Calculated properties

| Formula | Symmetry | Method | Mean electron effective mass [electron masses] |
|---|---|---|---|
| sodium yttrium gold chloride (Na2YAuCl6) | Fm-3m | PBE | 0.39 |